First-principles data

Crystal, Symmetry, Case, Theory, Result
tetragonal N5Sc4Ta, #87, (310)-oriented surface, r²SCAN, vacuum work function 2.12 eV
trigonal AgSn2Te3, #164, -, r²SCAN, E_f -0.21 eV atom⁻¹
rhombohedral ordered MgSe0.75S0.25, #160, -, r²SCAN, cell volume per atom 25.4 Å³/atom
Zr2Al3, Fdd2, -, r²SCAN, cell volume per atom 18.6 Å³/atom
tetragonal Ir3NiSi2, #115, "(201)-oriented surface, no spin", r²SCAN, surface energy σ 2.27 J/m2
tetragonal Cu4MnS4, #121, -, r²SCAN, "Λ at κ_cum/κ_L = 0.5 (r2SCAN phonon BTE, 300 K) 198.0 nm; 4-phonon to total scattering rate ratio τ_4ph⁻¹/τ_tot⁻¹ for heat-carrying modes at room temperature (r2SCAN) 16.2 %"
Hf5C4N, Immm, -, r²SCAN, hyperbolic bandwidth 0.00 eV; chroma C* 2; L* 67.2; a* value 0.00; colour coordinate b* 2; smallest principal plasma frequency ħω_p 3.94 eV
tetragonal ordered Cd0.5Zn0.5Se, #115, -, HSE06, magnetic moment 0.00 μB per atom
orthorhombic BiCa2O4, #55, -, r²SCAN, magnetic moment 0.00 μB per atom
CdI2-type Te2Ti, -, -, r²SCAN, magnetic moment 0.00 μB per atom
hexagonal Au3Mg, #194, -, G0W0@r2SCAN, G0W0 electron lifetime at 2 eV 13.9 fs; G0W0 electron inelastic mean free path at 2 eV 18.5 nm; G0W0 electron inelastic mean free path at 5 eV 4.3 nm; τ_h at 2 eV (G₀W₀) 18.1 fs; G0W0 hole inelastic mean free path at 2 eV 11.1 nm
orthorhombic S4SiTh5, #71, -, G0W0@r2SCAN, G0W0 electron lifetime at 2 eV 8.0 fs; G0W0 electron inelastic mean free path at 2 eV 0.9 nm; G0W0 electron inelastic mean free path at 5 eV 0.3 nm; τ_h at 2 eV (G₀W₀) 5.5 fs; G0W0 hole inelastic mean free path at 2 eV 1.37 nm
orthorhombic B3C2La2, #65, (110)-oriented surface, r²SCAN, vacuum work function 1.95 eV
rhombohedral CdMg2O6W, #146, -, "r2SCAN with the gap of HSE06, with independent particles", highest principal refractive index n_max (λ → ∞) 2.07; E_0 (Wemple-DiDomenico model) 8.1 eV
cubic BRh6Ti2, #225, -, r²SCAN, "r2SCAN resistivity of a square wire of width 8 nm at room temperature, including any spin-orbit correction 28.7 micro-ohm cm; Drude momentum relaxation time of electrons at room temperature in r2SCAN, with any spin-orbit coupling correction included 13.1 fs; Ziman resistivity ρ_e-ph at T = 77 K (r²SCAN plus SOC correction, if any) 2.48 micro-ohm cm; ħω_p (r2SCAN, incl. any SOC correction) 4.60 eV; temperature coefficient of the phonon-limited resistivity at room temperature (r2SCAN, with any spin-orbit correction) 0.369 % per K; resistivity anisotropy ρ_max/ρ_min (r2SCAN, with any spin-orbit correction) 1.00"
orthorhombic AlAsCdSe, #29, -, r²SCAN, E_f -0.70 eV atom⁻¹
CaAl12O19, P63/mmc, -, HSE06, calculated energy band gap 6.41 eV
orthorhombic Ir2Mn, #71, -, "Meep, on r2SCAN", dense-line contrast of the mask 92.8 %; mask-induced best-focus difference between two pitches 12.6 nm
pyrochlore La2Hf2O7, Fd-3m, -, PBEsol, shear elastic modulus 92 GPa; Young modulus 235 GPa
SrRh2Ga3, Cmcm, -, r²SCAN, mass density 7.45 g/cm3; decomposition energy (negative if stable) -24 meV atom⁻¹; energy of cohesion 4.26 eV atom⁻¹; density of states at the Fermi energy 0.36 per eV per atom
orthorhombic Cr2MnO8, #58, -, r2SCAN+U, shear elastic modulus 32 GPa; Young modulus 75 GPa
orthorhombic Ca2FP, #59, -, r²SCAN, mass density 2.55 g/cm3; decomposition energy (negative if stable) 23 meV atom⁻¹; energy of cohesion 4.52 eV atom⁻¹
orthorhombic Cu2HgSe2SiTe2, #42, -, Boltzmann equation in r2SCAN+rVV10, "off-diagonal share of the lattice thermal conductivity at room temperature from r2SCAN Boltzmann transport 10.72 %; lattice thermal conductivity anisotropy ratio κ_max/κ_min at room temperature (BTE, r2SCAN) 1.38; minimum principal component of κ_ph(300 K) from the BTE at the r²SCAN level 0.76 W/m-K; average phonon broadening relative to mode frequency at room temperature from the BTE with the r2SCAN functional 4.23 %; orientation-averaged phonon thermal conductivity at room temperature from r²SCAN Boltzmann transport calculations 0.94 W/m-K"
tetragonal BaCl2F2Pb, #129, -, DD-r2SCANH with spin-orbit coupling, offset of the lowest direct gap above the band gap computed with DD-r²SCANH 0.00 eV
tetragonal C4TaZr4, #87, "wavelength: 633, thickness: 10", "PBEsol, from the optical spectrum", plasma frequency of the Drude term 3.62 eV
Ag6Pb3ZnFe2S12, I-4, (103) surface, r²SCAN, surface energy σ 0.37 J/m2
orthorhombic Hg2S3Zn, #36, -, r²SCAN, mass density 6.59 g/cm3; decomposition energy (negative if stable) 27 meV atom⁻¹; energy of cohesion 2.34 eV atom⁻¹
LiNiMnO4, Imma, -, Boltzmann equation in r2SCAN+U, κ_C/(κ_P + κ_C) at room temperature (r2SCAN+U phonon BTE) 1.80 %; r2SCAN+U average phonon linewidth-to-frequency ratio at room temperature 0.8 %
hexagonal Nb3SbTe3, #176, -, r²SCAN, cell volume per atom 26.1 Å³/atom
monoclinic CrMoO4, #12, -, r2SCAN+U, shear elastic modulus 50 GPa; Young modulus 135 GPa
Chevrel-phase Mo6NaSe8, -, -, r²SCAN, bulk modulus B 43 GPa
YCo2B2C, I4/mmm, -, r²SCAN, r.m.s. velocity on the Fermi surface 3.29 10⁵ m/s; ω_p (E ∥ a) 3.41 eV; ω_p (E ∥ b) 3.41 eV; c-axis plasma frequency 2.69 eV